Simulation summary

Within PBEsol+D3, Ni2In-type CaH<sub>2</sub> (space group #194) (unrelaxed symmetry: Cmcm) is found to have an energy per atom referenced to the Pnma structure of 36.25 meV/atom.